First-principles data

Q: What does TASK give for V_O near the SiO2/Si(110) interface (at a depth of 3.5 Å in amorphous SiO2 from interface 1, 2-fold coordinated by Si) (remark: one site in one model; one charge is only metastable; the same calculation in HSE06 missed its lab check)?
A: The thermodynamic charge-state transition energy (+1/0) from the top of the silicon valence band is -2.11 eV.